Q: What does RPBE at r2SCAN's lattice give for a phosphorus monovacancy adjacent to beryllium at the indium position in indium phosphide (InP) (charge 0, Cs symmetry)?
A: The mean bond length d_Be–P from the defect Be to its 3 nearest P atoms (64-atom host supercell, 1×1×1 k-mesh) is 2.151 Å.